Calculated properties

Within GW (G0W0@r2SCAN), orthorhombic rubidium tin bromide (RbSnBr₃) in Pnma (start: r²SCAN) is found to have a computed band gap of 2.52 eV.